[ωB97M-V//ωB97X-D3(BJ)] gaseous Ta(OEt)⁺, quartet, cation of: ethoxotantalum (remark: the doublet is spin-contaminated, so the true gap may differ much; a ground state's spin is unsure): ΔE_elec (doublet − quartet) = 0.01 eV